First-principles data

r2SCAN+rVV10 gives single-layer WSe₂ capped with one H-WSTe layer (Te-W-S, S outermost) in AbA-BaB stacking order (site letters run upward, cations lowercase and anions uppercase, layers constrained to equal in-plane lattice constants) (remark: not checked against measurements) an E_VBM(Γ) − E_vac (top side) of -5.946 eV, a VBM weight on layer 1 from the bottom of 2 %, a VBM weight on layer 2 from the bottom of 98 %, a conduction band minimum at K relative to the top vacuum level of -5.157 eV, a projected weight of the lowest-energy conduction band state on layer 1 from the bottom of 100 % and a projected weight of the lowest-energy conduction band state on layer 2 from the bottom of 0.00 %.

HSE06 on r2SCAN+rVV10 geometries predicts that a bilayer of H-MoSTe (S-Mo-Te from the bottom) on WSe2 in AbA BcB stacking (site letters run upward, cations lowercase and anions uppercase, layers constrained to equal in-plane lattice constants) (remark: not checked against measurements) has an E_VBM(Γ) − E_vac (top side) of -3.927 eV, a VBM weight on layer 1 from the bottom of 64 %, a VBM weight on layer 2 from the bottom of 36 %, a conduction band edge E_c at 0.56 of the Γ–K distance from the zone center, relative to the vacuum level on the upper side of -3.127 eV, a projected weight of the lowest-energy conduction band state on layer 1 from the bottom of 2 % and a projected weight of the lowest-energy conduction band state on layer 2 from the bottom of 98 %.

rev-vdW-DF2 predicts that a bilayer of MoSSe (S-Mo-Se from the bottom) in AbA BcB stacking (atomic planes listed from the bottom, A/B/C for anions and a/b/c for cations) (remark: not checked against measurements) has a VBM energy with the top-side vacuum level set to zero of -4.765 eV and an E_C − E_vac,top of -3.852 eV.

optB86b-vdW gives an R-type (AbA BcB) heterobilayer of WSSe atop MoSe₂ (Se-W-S with Se at the interface) (site letters run upward, cations lowercase and anions uppercase, layers constrained to equal in-plane lattice constants) (remark: not checked against measurements) a VBM energy with the top-side vacuum level set to zero of -5.863 eV and an E_C − E_vac,top of -4.719 eV.